Crystal, System, Functional, Remark, Quadrupole coupling C_Q of ¹¹⁵In [MHz]
amorphous InGaZnO4 of low density (5.24 g/cm³), "In atom (bonded to 6 O at 2.09 to 2.63 Å), defect-free, quenched sample 4", r²SCAN with semicore states, "such values missed their lab check, which had only other elements; a learned potential made the glass", -130